Calculated properties

According to r²SCAN on r²SCAN+rVV10 geometries, a C atom (in CHF2; bonded to H and 2 F, and to C of the surface) of reacted CF2 (turned into CHF2 (with H from the slab, on C)) on α-cristobalite SiO2(101) surface with 4.9 Si-CH3 groups per nm² (adsorbed at an areal density of 0.61/nm²) (remark: other products may be lower) has a Bader atomic charge q(C) in the electronic ground state of 1.13 e, a q_Bader(C) with the core hole (hole charge included) of 0.17 e and an extra electrons in the adsorbate's Bader volumes with the core hole relative to the ground state (overestimate of charge transfer) of 0.65.
At the DD-PBE0 on HSE06 geometries level, the F-La pair (F_O–La_Zr) in HfZrO4 (space group Pc) (polar orthorhombic phase, Hf and Zr in alternate (001) planes, charge -1, spin 1/2, on the O site with 1 Hf and 2 Zr at a mean 2.11 Å, about C1 symmetry, nucleus: La with 7 O at 2.21 to 2.91 Å and 1 F at 2.45 Å, part of the defect, 4.02 Å from the atom with the most spin) (remark: hardly checked against measurements for such a metal; this charge is never the stable one; the isotropic part lacks core polarization) shows an A_iso(¹³⁹La) of -1.01 MHz and an anisotropic HF constant b of ¹³⁹La (defined by A∥ = a + 2b) of 0.16 MHz.
At the DD-PBE0 on HSE06 geometries level, the Si-Y pair (Si_Hf–Y_Hf) in monoclinic HfO2 (charge 0, spin 1/2, about C1 symmetry, nucleus: Hf with 7 O at 2.02 to 2.32 Å, 2.12 Å from the atom with the most spin) (remark: a lower, rearranged state exists) shows an integrated spin magnetization in the atom's Voronoi volume of -0.002 electrons.
According to ωB97M-V//ωB97X-D3(BJ), the reactant complex (RC) of the silylation CoCl2(g) + SiH2Cl2(g) → Co(SiHCl2)Cl(g) + HCl(g) (2S + 1 = 4) (remark: not checked against measurements) has a 298 K enthalpy referenced to the isolated reactants of -37.1 kJ mol⁻¹.
According to r²SCAN molecular dynamics, the recoil ejection of SiI from the surface of (2×1)-reconstructed Si(100) surface with one H per dimer atom, of which 6.8 per nm² are then replaced with I (kick along the outward normal to the group SiI as a whole, which has 3 Si-Si bonds to the surface and whose Si lies 2.45 Å below the highest atom, 1.18 nm² cell at 0 K, one trajectory after a recoil of 27.43 eV, the departing fragment being the kicked atoms with any ligands that hung on them, less any that have broken away) has a Δz of the departing fragment at 67.3 fs of 3.56 Å, a Δz of the departing fragment at 77.73 fs of 4.07 Å, a Δz of the departing fragment at 88.36 fs of 4.58 Å, a Δz of the departing fragment at 134.21 fs of 5.04 Å and a Δz of the departing fragment at 147.35 fs of 5.54 Å.
According to PBEsol, the band of the antisymmetric Rh-N stretch of N bonded to two C and two Rh (mixed with the skeletal bend at N bonded to two C and two Rh; one mode per cell) at the reacting site before the step NMe2* + H* → HNMe2 (earlier: HNMe2 dissociates at a bond to H) on clean (111) surface of rhodium (A_cell = 1.0 nm²) has an avg. bond length (stretching bonds) of 2.069 Å.
According to optB86b-vdW on r²SCAN geometries, bismuth impurity atoms dissolved in RhAl (space group Pm-3m) (chemical-potential range limited by precipitation of the pure elements or by vacancies forming spontaneously, without other compounds as competing phases) (remark: the same calculation in r2SCAN missed its lab check; this route is in doubt) has an equilibrium Ea for Al-vacancy-assisted diffusion from the ground-state site, Rh-rich of 1.27 eV and an activation energy for Al-vacancy-mediated diffusion at equilibrium under Al-rich conditions, referenced to the most stable site of 3.16 eV.
According to ωB97M-V with measured sublimation enthalpies and rev-vdW-DF2's formation energy of the solid, the reaction Co(iPr-dad)2(g) + 3/2 Al(CH3)2Cl(g) → CoAl(s) + 1/2 AlCl3(g) + 13/6 CH3CHCH2(g) + 5/2 C2H4(g) + 4 HCN(g) + 7/2 CH4(g) (iPr-dad: 1,4-diisopropyl-1,4-diazabutadiene) (remark: this method missed its lab check) has a reaction enthalpy at 298 K of 4.59 eV.
At the rev-vdW-DF2 with HSE06 band edges level, a Re-for-Li substitution in ferroelectric LiNbO3 (space group R3c) (atoms exchanged with reservoirs of the pure elements) (remark: not checked against measurements) shows a formation energy with the Fermi level at midgap of 1.68 eV and a most stable charge state with the Fermi level at midgap of 4 e.
At the DD-r²SCAN level, P on Si's site next to a vacancy of C in 4H-SiC (space group P63mc) (on the hexagonal site of Si and the quasi-cubic site of C, net spin 0 μB at charge +3 and 1 μB at charge +2, in a metastable form at charge +2) (remark: the pair isn't bound at some charges; such values missed their lab check) shows a full width at half maximum of the emission band at 0 K for electron capture at charge +3 of 0.37 eV.
According to r²SCAN+rVV10 on rev-vdW-DF2 geometries, an ordered monolayer of the thiol C10H5F17S (R-SH → RS* + H*, R = 1H,1H,2H,2H-perfluorodecyl, H* on a surface anion) on uncoated AlN(10-10) substrate (coverage 3.24 molecules nm⁻², 1 per surface cell) (remark: not checked against measurements) has an average reaction energy per adsorbate (uncoated surface and gas as reference, negative = favourable) of -4.08 eV.
According to ωB97M-V//ωB97X-D3(BJ), the gas-phase dissociation S(NHMe)(NEtMe) → S(NHMe) + NEtMe (remark: not checked against measurements) has a dissociation energy at 0 K of 2.10 eV.
According to r²SCAN+rVV10, an N atom (bonded to 3 Si, and to Zr of the surface) of intact adsorbed trisilylamine on ZrO2(-111) (monoclinic, hydroxylated, bridging OH at 4.5 nm⁻²) (adsorbed at an areal density of 0.75/nm²) has a minimum N–Si bond length of 1.75 Å, a length of the longest nitrogen–silicon bond of 1.92 Å, a nitrogen–zirconium bond distance to the surface of 2.50 Å and a height along the surface normal, measured from the adsorbate-free slab's topmost heavy atom of 1.0 Å.
According to TASK on r²SCAN geometries, cadmium-doped SiGe (F-43m) with a dopant concentration of 7.3×10²⁰ atoms/cm³ (3.12% of the silicon replaced) (ordered alloy, neutral dopants in a periodic supercell, undoped r2SCAN lattice parameters, without SOC) (remark: not checked against measurements; its carriers are neither clearly free nor bound) has a CBM shift upon doping, with host-core alignment of 0.077 eV, a band-unfolding weight of the CBM state of 96 %, a CBM weight on Cd of 0.8 % and a difference in conduction band edge energy between spin channels (minority minus majority) of 0.002 eV.
At the r2SCAN level, an O atom (bonded to 2 In and 2 Ga; 2.76 Å from the defect) at an O vacancy holding one H (charge +1; as H on metal; the missing O was bonded to 2 In and 2 Ga; nearest metals In at 2.1 Å, Ga at 2.2 Å, Ga at 2.4 Å, In at 2.5 Å and Zn at 2.9 Å) in amorphous In-Ga-Zn oxide (In:Ga:Zn = 2:3:1) (remark: such values missed their lab check; a learned potential made the glass) shows a ¹⁷O QCC (C_Q) of 2.66 MHz and a ηQ of 0.83.
According to rev-vdW-DF2, a SiH3 adsorbate on Si-terminated NiSi2(111) bearing 13.0 Ni atoms nm⁻² (lateral cell area: 1.15 nm²) (remark: this method missed its lab check on clean surfaces) has an E_f (vs. SiH4(g), H2(g)) of -1.86 eV and a change in adsorption energy relative to the clean surface (positive = weaker binding) of -1.21 eV.
According to LAK on r²SCAN geometries, a Zn atom (bonded to 4 O at 1.91 to 2.07 Å) in amorphous mixed oxide of indium, gallium and zinc in the atomic proportions 1:3:6 (melt-quench model no. 6, without defects) (remark: such values missed their lab check; a learned potential made the glass) has a zinc-67 quadrupolar coupling C_Q of 31.0 MHz.
According to r²SCAN+rVV10, an unsupported orthorhombic GeO2(100) film (α-PbO2 type, Pbcn, 12 cation layers) (hkl relative to a 4.3 Å × 5.3 Å × 4.8 Å cell, unpassivated) (remark: not checked against measurements) has an average bond length of 2-fold coordinated surface O of 1.79 Å, a mean Bader charge of 2-coordinate oxygen at the surface of -1.16 e, an average bond length of 3-fold coordinated surface O of 1.89 Å and a mean Bader charge of 3-coordinate oxygen at the surface of -1.29 e.
According to binary-encounter-Bethe (BEB) theory on G0W0 levels//ωB97X-D3(BJ), gaseous IrF3(NH2) (name: amidotrifluoroiridium) (remark: not checked against measurements) has a maximum total electron ionization cross section σ_max of 11.6 Å² and an electron energy E_max at peak ionization cross section of 98 eV.
At the RPBE on r²SCAN geometries level, Nb on Ta's site in TaB2 (space group P6/mmm) (remark: not checked against measurements) shows a dissolution energy of Nb with elemental bulk Nb and Ta as reference states of -0.30 eV.
According to r2SCAN, an ordered alloy with Sc substituting for 1 of 16 Mo atoms in Mo (space group Im-3m) (Mo15Sc (Pm-3m), neutral cell, [100] uniaxial tension with lateral and shear stresses relaxed) has a length of the most stretched Mo–Mo bond at 0% tensile strain of 3.203 Å, a length of the most stretched Mo–Mo bond at 1% tensile strain of 3.239 Å, a length of the most stretched Mo–Mo bond at 2.5% tensile strain of 3.292 Å, a length of the most stretched Mo–Mo bond at 5% tensile strain of 3.382 Å, a length of the most stretched Mo–Mo bond at 7.5% tensile strain of 3.475 Å and a length of the most stretched Mo–Mo bond at 10% tensile strain of 3.568 Å.
According to LAK ΔSCF on r²SCAN geometries, a Ga atom (neighbours O at 1.84, 1.87 and 1.89 Å; H at 1.52 Å; nearest metal Zn at 2.97 Å; 1.52 Å from the defect) at an O vacancy with one H 3.7 Å away (charge -1; as H on metal; the missing O was bonded to 1 In, 1 Ga and 2 Zn; the metals nearest to the vacant site are Ga at 1.2 Å, Ga at 1.7 Å, Ga at 2.8 Å, Zn at 3.0 Å and In at 3.3 Å) in a-InGaZnO4 obtained at a quenching rate of 3 K ps⁻¹ (remark: not checked against measurements; a learned potential made the glass; it may ionize in a larger cell; metals trap two of the electrons, and in HSE06 such forms are almost never as stable as charge +1; without the cell's charged background, about 0.2 eV higher per unit of positive charge) has a Ga 2p BE shift vs. mean Ga BE of the defect-free film of 0.00 eV.
According to LAK with a full core hole on r²SCAN geometries, an O atom (neighbours In at 2.04 Å (which has 4 O), In at 2.10 Å (5 O), In at 2.34 Å (5 O), In at 2.47 Å (6 O); 2.39 Å from the defect) at an O vacancy (charge +2; the missing O was bonded to 3 In and 1 Zn; nearest metals In at 2.3 Å, In at 2.3 Å, In at 2.6 Å, Zn at 2.7 Å and In at 3.3 Å) in amorphous In-Zn oxide (In:Zn = 2:1) (remark: such values missed their lab check; a learned potential made the glass; includes a lasting rearrangement of the glass) has an O K-edge XAS onset shift vs. the same atom in the defect-free structure of -0.17 eV and an O K-edge absorption centroid shift relative to the same atom without the defect of -0.28 eV.
According to r²SCAN+rVV10, Ta on Sb's site in orthorhombic Sb2Se3 (space group Pnma) (on the 4c site with 5 Se neighbours at a mean 2.84 Å) (remark: the spin is unsure; this charge state isn't settled) has an on-site magnetic moment of Ta in the +1 charge state, integrated over the PAW sphere of 0.50 μ_B.